Task: estimate the r2SCAN+rVV10 result for (1-102)-oriented α-Al2O3 with 1.6 HF/nm² adsorbed on a previously adsorbate-free surface (in-plane supercell area: 1.22 nm2).
Answer: ⟨q_Bader⟩ before modification, surface O sites taking up 1 added H -1.70 e, final-state mean Bader charge of surface oxygen bonded to 1 added H -1.54 e, average initial length of the O–Al back bonds left unbroken by the modification, for surface O atoms that bond to 1 added H 1.845 Å and ⟨d(O–Al)⟩ of the intact back bonds after modification for surface O bonded to 1 of the added H atoms 1.994 Å

Task: estimate the rev-vdW-DF2 result for the reaction Rh(Cp)* → Rh(cyclo[CCHCHCHCH])* + H* on Rh(100).
Answer: C-H separation at the saddle point for the dissociating bond 1.56 Å, imaginary frequency of the transition state (magnitude, rigid slab) 764 cm⁻¹, net Bader charge on the adsorbate in the activated complex -0.21 e and ZPVE correction to the forward barrier height -0.23 eV

Q: What does r2SCAN with a full core hole give for an O atom (neighbours Zn at 1.90 Å (which has 4 O), Zn at 1.91 Å (4 O), Zn at 1.93 Å (4 O)) in amorphous ternary oxide containing gallium and zinc in a mole ratio of 1 to 1 (quenched, defect-free, sample ID 6, 1 eV broadening applied, energy calibrant: measured ZnO peak) (remark: such values missed their lab check; a learned potential made the glass)?
A: The O K-edge absorption threshold (taken at a cross-section of 0.25 Mb) is 531.69 eV, the O K-edge absorption centroid position in the 528–548 eV window is 538.57 eV, the E_peak (O K-edge XAS, peak 1 of 5) is 533.7 eV, the energy of the 2nd of 5 peaks in the O K-edge XANES is 537.0 eV, the O K-edge photoabsorption peak location (no. 3 of 5) is 539.9 eV and the photon energy of the 4th of 5 absorption maxima at the oxygen K edge is 542.9 eV.

Q: What does r2SCAN+rVV10 give for the reaction Cu(en)* + Cl* → Cu vacancy + CuCl(en)(g) (en = ethylenediamine) at a top Cu atom (originally bonded to 3 Cl) on CuCl(110) slab (in-plane supercell area: 1.60 nm2) (remark: not checked against measurements; the whole slab distorted, so it may not be the real surface)?
A: The etch product desorption energy is 2.57 eV.